DFT results

hafnon (hafnium silicate), platinum replacing hafnium ($\mathrm{Pt_{Hf}}$) by hybrid DFT (HSE06) → distance from the Pt atom to its nearest neighbour, O (charge -1) 2.03 Å, displacement of the Pt atom from the lattice site (charge -1) 0.39 Å, distance from the Pt atom to its nearest neighbour, O (charge -2) 2.09 Å, displacement of the Pt atom from the lattice site (charge -2) 0.00 Å, distance from the Pt atom to its nearest neighbour, O (charge -4) 1.94 Å, displacement of the Pt atom from the lattice site (charge -4) 1.52 Å
hexagonal La2O3 (space group P-3m1), Pt on La's site by DFT (r2SCAN) → distance from the Pt atom to its nearest neighbour, O (charge -3) 2.02 Å, displacement of the Pt atom from the lattice site (charge -3) 1.26 Å
HfZrO4 (space group P-1), Pt on Hf's site, an ordered alloy by DD-RSH-CAM → distance from the Pt atom to its nearest neighbour, O (charge +2) 1.92 Å, displacement of the Pt atom from the lattice site (charge +2) 0.07 Å, distance from the Pt atom to its nearest neighbour, O (charge +1) 1.95 Å, displacement of the Pt atom from the lattice site (charge +1) 0.34 Å, distance from the Pt atom to its nearest neighbour, O (charge 0) 1.94 Å, displacement of the Pt atom from the lattice site (charge 0) 0.29 Å
wurtzite beryllium oxide, platinum interstitial ($\mathrm{Pt_{i}}$) by DFT (r2SCAN) → distance from the Pt atom to its nearest neighbour, O (charge +4) 1.95 Å, distance from the Pt atom to its nearest neighbour, O (charge +3) 1.98 Å, distance from the Pt atom to its nearest neighbour, O (charge +2) 1.90 Å, distance from the Pt atom to its nearest neighbour, O (charge +1) 1.89 Å, distance from the Pt atom to its nearest neighbour, O (charge 0) 1.91 Å, distance from the Pt atom to its nearest neighbour, Be (charge -2) 2.02 Å